Calculations on Sr on Hf's site next to a vacancy of O in monoclinic HfO2 (P21/c) (charge +1, spin 1/2, on the O site with 3 Hf at a mean 2.08 Å, about C1 symmetry) with HSE06 (remark: this charge is never the stable one) yield a net unpaired spin on all hafnium atoms combined of -0.04 electrons, a net unpaired spin on all oxygen atoms combined of 1.02 electrons and a net unpaired spin on all strontium atoms combined of 0.01 electrons.